Crystal & Symmetry & System & Theory & Result \\
\hline
IrRu3 & P-6m2, No. 187 & substitutional Ni on the Ru site (next to 3 Ir and 9 Ru), substituted fraction x = 1/27 & r²SCAN & a-axis lattice constant 2.707 Å; c-axis lattice parameter 8.572 Å; mean distance between the dopant and its 12 nearest neighbours 2.679 Å; lattice volume change on a per-atom basis -0.454 % \\
Cs4AuBr3 & Cmmm & Se substituting for Br (site 1 of 2), 1 in 12 & HSE & a-axis lattice constant 10.38 Å; unit-cell edge length b 14.78 Å; c-axis lattice parameter 5.252 Å; mean distance between the dopant and its 6 nearest neighbours 3.707 Å; lattice volume change on a per-atom basis 0.355 % \\
orthorhombic NiYO3 & - & substitutional Pd on the Y site, substituted fraction x = 1/8 & r²SCAN & a-axis lattice constant 5.458 Å; unit-cell edge length b 7.414 Å; c-axis lattice parameter 5.171 Å; lattice volume change on a per-atom basis -0.329 % \\
HfTaV2Ge2 & P4mm & Ti substituting for Hf, 1 in 4 & r²SCAN & a-axis lattice constant 3.614 Å; c-axis lattice parameter 7.148 Å; mean distance between the dopant and its 5 nearest neighbours 2.644 Å; lattice volume change on a per-atom basis -1.076 % \\